AlP (F-43m) with C on 6.25% of the P sites (1.5×10²¹ cm⁻³), periodic array of neutral dopants, at the undoped r2SCAN lattice, no spin-orbit coupling | DFT-r2SCAN (remark: the same calculation in HSE06 missed its lab check) | optical effective mass of the holes: 0.679 m_e | unscreened plasma energy: 1.76 eV